compound & symmetry & system & method & remark & result \\
\hline
Si(100)-(2×1) with two F atoms per dimer, one at each end & - & surface Si atom (bonded to F and 2 Si, and to C of the adsorbate; 1.4 Å below the adsorbate-free surface's top heavy atom; one of 2 alike) beside reacted C2H4 (inserted into a surface Si-Si bond), surface concentration Γ = 0.85 nm⁻² & PBEsol ΔSCF on r2SCAN+rVV10 geometries & other products may be lower & EB(Si 2p3/2) (adsorbate-free surface E_vac = 0, calibrated to one experimental line) 106.80 eV; ΔBE(Si 2p3/2) vs. the substrate peak 1.16 eV \\
amorphous In-Ga-O with In:Ga = 3:1 & - & In atom (bonded to 6 O; 3.15 Å from the defect) at interstitial H (charge -1; as a hydroxyl; nearest metals In at 2.6 Å, In at 2.6 Å, In at 2.7 Å, In at 2.7 Å and In at 3.1 Å) & r2SCAN meta-GGA & such values missed their lab check, which had only other elements; a learned potential made the glass; metals trap two of the electrons, and in HSE06 such forms are almost never as stable as charge +1; includes a lasting rearrangement of the glass & indium-115 quadrupolar coupling C_Q -227 MHz; EFG asymmetry parameter η 0.31 \\
Se-substituted AlAs (F-43m, 3.12% Se occupancy on the As site, 6.8×10²⁰ cm⁻³) & - & neutral dopants arranged periodically, fixed undoped r2SCAN cell, without spin-orbit interaction & LAK on r2SCAN geometries & the same calculation in HSE06 missed its lab check & computed shift in bandgap energy from the undoped to the doped crystal (host-like band edges) 0.019 eV \\
the aqueous half-reaction [TiOCl3(H2O)2]⁻ + H⁺ + e⁻ ⇌ [TiCl3(OH)(H2O)2]⁻ & - & - & r2SCAN-D4/SMD//B3LYP-D4 with 12 explicit outer waters & the method's mean absolute error on like measurements is 0.30 V & E°_red (vs. SHE) -0.32 V \\
vacant O site near the boundary between non-crystalline Y2O3 and non-crystalline SiO2 & - & a-Y2O3 side, 0.7 Å from interface 1, local coordination 1 Si + 3 Y & HISS & one site in one model; a nearby site is lower; a lower state of another sort isn't counted; the same calculation in HSE06 missed its lab check & (+1/0) charge transition level above the a-Y2O3 VBM 2.90 eV \\
Si2N2O & Cmc21 & Al on Si's site next to O on N's site, charge -1, spin 1/2, about C1 symmetry, nucleus: Al with 2 O at 1.71 to 1.74 Å and 2 N at 1.83 to 1.84 Å, part of the defect, 3.65 Å from the atom with the most spin & r2SCAN on HSE06 geometries & this charge is never the stable one & Voronoi spin population of the atom 0.000 electrons \\
HF-exposed β-Si3N4(0001) with 6.0 OH/nm² and 6.0 NH/nm², after 0.7 HF/nm² had adsorbed & - & removal of one surface atom as NH3(g), A = 1.50 nm² per surface cell & rev-vdW-DF2//r2SCAN+rVV10 & not checked against measurements; an upper bound; the starting surface has a lower form & E_removal (easiest site found, any ligands from the surface) 4.47 eV \\
non-crystalline Y2Si2O7 & - & one Ar atom, lowest-energy site in one cell, centered 2.46 Å from the nearest atom of the pristine glass, shortest contact Ar–O 2.72 Å & rev-vdW-DF2 on r2SCAN+rVV10 geometries & not checked against measurements; a learned potential made the glass; bonds of the glass change & gas insertion energy E_ins (w.r.t. the free gas, negative for binding) 0.83 eV \\
the reaction (CH3)2NNH2* → N(CH3)2* + NH2* on Ir(111) precovered with 1.9 (EtCp) per nm² & - & 1.61 nm² cell & harmonic transition-state theory on rev-vdW-DF2 & this method missed its lab check on clean surfaces' barriers; may be too fast, as any rise to the separated fragments isn't counted & log10 of the forward rate constant in s⁻¹ at 200 °C 10.7; log10 of the forward rate constant in s⁻¹ at 300 °C 11.0; log10 of the forward rate constant in s⁻¹ at 400 °C 11.2 \\
reaction Ru(acac)2(CO)2(g) + 2 Al(CH3)3(g) → Ru(s) + 2 Al(acac)(CH3)2(g) + CH3CCH(g) + HCHO(g) + 1/2 O2(g) & - & acac: acetylacetonate & r2SCAN+rVV10//rev-vdW-DF2 & this method missed its lab check, putting depositions too far uphill & reaction energy (electronic) 0.59 eV; ΔG_rxn (200 °C, each gas at 1 bar) -0.34 eV; ΔG_rxn (300 °C, each gas at 1 bar) -0.52 eV; ΔG_rxn (400 °C, each gas at 1 bar) -0.70 eV \\
Si at the site of an aluminum dangling bond with three N neighbours, near the interface of Si3N4 grown on the polar faces of Al0.25Ga0.75N & - & cation-polar (0001) Al0.25Ga0.75N/Si3N4 interface #1, site 0.7 Å into Al0.25Ga0.75N & HISS & one site in one model; one charge is only metastable; the carrier is trapped on other atoms nearby; the same calculation in HSE06 missed its lab check & 0/-1 CTL relative to the Al0.25Ga0.75N VBM 4.94 eV; -1/-2 CTL relative to the Al0.25Ga0.75N VBM 5.12 eV \\
HCOOH* → HCO* + OH* on Mo(110) precovered with 10.7 O atoms/nm² & - & lateral cell area: 1.12 nm² & harmonic transition-state theory on RPBE//rev-vdW-DF2 & the layer rearranges into a lower form than its reference; the layer has a lower arrangement that the search missed; the barrier may be far too high, as the path may not begin at the reactant's lowest pose; counts from the reactant's rearranged layer; the top may be too high, as its layer is in a higher form than the reactant's & log10 of the forward rate constant in s⁻¹ at 200 °C 5.6; log10 of the forward rate constant in s⁻¹ at 300 °C 6.8; log10 of the forward rate constant in s⁻¹ at 400 °C 7.7 \\
the reaction Co(CH2CHCH2)(CO)3* → Co(CH2CHCH)(CO)3* + H* on Si-terminated CoSi2(111) precovered with 8.1 Cl per nm² & - & 1.49 nm² cell & harmonic transition-state theory on optB88-vdW//rev-vdW-DF2 & the same calculation in rev-vdW-DF2 missed its lab check on clean surfaces' barriers; the surface itself rearranges; the barrier may be too high, as the path starts above the reactants' lowest state; the layer rearranges into a higher form than its reference, and a lower one may exist; may be too fast, as any rise to the separated fragments isn't counted & log10 of the forward rate constant in s⁻¹ at 200 °C -7.6; log10 of the forward rate constant in s⁻¹ at 300 °C -4.1; log10 of the forward rate constant in s⁻¹ at 400 °C -1.7 \\
the reaction HfCpNCl* → HfCpN* + Cl* on Hf/N-terminated HfN(100) & - & - & optB88-vdW//rev-vdW-DF2 & this method puts whole depositions too far uphill & reaction energy with each species adsorbed separately 0.31 eV \\
MFM capacitor at 0 V (ferroelectric: tetragonal P4mm PbTiO3 (001), both electrodes: Ag (001)) & - & film of 16 cation planes, TiO2 (bottom) and PbO (top) terminations, fcc Ag electrodes coherently strained to the film, sharp interfaces, monodomain, spontaneously switched from P down to P up & LDA on r2SCAN+rVV10 geometries & the same calculation in HSE06 missed its lab check; the electrode is strained by up to 5.0%; sensitive to the k-mesh; a band edge is near the Fermi level in r2SCAN+rVV10, so carriers may spill into the film & φBn at the interface where P points from the electrode into the film 0.85 eV; electron Schottky barrier height with polarization pointing toward the interface 0.03 eV; p-type SBH (polarization away from the interface) 0.74 eV; hole barrier height for polarization directed toward the interface 1.56 eV \\
GeH2(SiH3)–SiH3 + H2O (aqueous Ge–Si cleavage, SiGe cluster model) & - & 6 additional explicit water molecules, pure water, direct pathway without an adduct & r2SCAN-D4/SMD//B3LYP-D4 & this method missed its lab check; in ωB97M-V/SMD it lies below a neighboring minimum, so is no barrier from that side & relative Gibbs energy of TS2 (2 H transfers, 25 °C, separated reactants = 0) 163.7 kJ/mol \\
adsorbate-free β-Ga2O3(010) & - & N atom (bonded to 2 C and Hf, and to Ga of the surface; N-C 1.47 to 1.48 Å, N-Hf 2.51 Å, N-surface Ga 1.94 Å; one of 2 alike) of intact adsorbed HfCp(NMe2)3, surface concentration Γ = 0.73 nm⁻² & r2SCAN+rVV10 & the surface is metastable, as it has a lower form; partly dissociated, with a bond stretched by over 18%; a bond of the surface opens & height h above the top non-H atom of the adsorbate-free slab 1.9 Å \\
hydroxylated monoclinic ZrO2(-111), with 4.5 bridging OH per nm² & - & surface Zr atom (bonded to 6 O, and to Br of the adsorbate; 1.6 Å below the adsorbate-free surface's top heavy atom) beside intact adsorbed HBr, coverage 0.75 per nm² & r2SCAN+rVV10 & at best metastable, as a reacted form is lower & minimum Zr–O bond length 2.00 Å; distance from Zr to its farthest bonded O neighbor 2.32 Å; zirconium–bromine bond distance to the adsorbate 3.11 Å \\
Pca2_1 ZrO2 (010) slab in vacuum (6 cation layers) & - & c is the polar axis, 2×1 in-plane supercell, bare, 1 Ge on Zr sites per 54 Å² cell, in the film's middle layers & one-shot HSE06 on r2SCAN+rVV10 orbitals and geometries & not checked against measurements & Ge dopant formation energy with rutile GeO2 as source and monoclinic ZrO2 as sink 0.337 eV per Ge \\
α-cristobalite SiO2(101) with 4.9 single silanols per nm² & - & reaction Sn-O-H* + ZnEt2 → Sn-O-ZnEt* + C2H6 (next cycle's ligand exchange; following O-H* + SnCl4 → O-SnCl3* + HCl and then O-SnCl3* + H2O → O-SnCl2(OH)* + HCl and then O-SnCl2(OH)* + H2O → O-SnCl(OH)2* + HCl and then O-SnCl(OH)2* + H2O → O-Sn(OH)3* + HCl; the grafted Sn is bonded to one O and one OH of the surface), 1.63 nm² cell & HSE06-D3(BJ)//r2SCAN+rVV10 & the starting surface has a lower form & computed E_gap (thin slab, incl. surface states, before reaction) 6.18 eV; vacuum-aligned highest occupied eigenvalue of the initial slab -8.82 eV; lowest unoccupied orbital energy of the unreacted slab on the vacuum scale -2.64 eV; computed thin-slab band gap including surface states at the transition state 4.20 eV; computed gap between the highest occupied and lowest unoccupied levels of the reacted thin slab (surface states included, any gaseous product removed) 4.50 eV; E_HOMO − E_vac of the slab after the reaction step with any gaseous product removed -6.94 eV \\
gas-phase dissociative electron attachment e⁻ + AlMe2(CH2SiMe3) → AlMe2 + CH2SiMe3⁻ & - & - & CCSD(T)//ωB97X-D3(BJ) & not checked against measurements & 0 K thermochemical limit for the reaction 2.71 eV \\
complex of NbH4Cl with AlH2Cl formed when NbH3Cl2 and AlH3 exchange ligands in the gas phase & - & singlet state & ωB97X-D3(BJ) & - & d(Al–Cl) for the bond formed by the reaction 2.11 Å; Al-Cl Mayer bond order (bond formed by the reaction) 1.15 \\
HfO2 (polar orthorhombic, Pca2_1) with Mg on 3.12% of cation sites and O-site vacancies of which 1.56% of O sites are compensating and 1.56% uncompensated & - & no applied stress, one SQS realization with cell contents Hf31MgO62 & r2SCAN+rVV10 & - & effective coordination number of Mg 5.6; d_mean(Mg), bond length 2.106 Å; effective coordination number of Hf 6.6; d_mean(Hf), bond length 2.126 Å; effective coordination number of O 3.4; d_mean(O), bond length 2.125 Å \\
amorphous In-Ga-O with In:Ga = 2:1 & - & O atom (bonded to 1 In and 2 Ga; 3.09 Å from the defect) at an O vacancy (charge +2; the missing O was bonded to 1 In and 2 Ga; nearest metals Ga at 2.1 Å, In at 2.2 Å, Ga at 2.6 Å, Ga at 2.8 Å and In at 3.6 Å) & HSE06 on r2SCAN geometries & such values missed their lab check; a learned potential made the glass; includes a lasting rearrangement of the glass & ¹⁷O quadrupolar coupling constant C_Q 6.25 MHz \\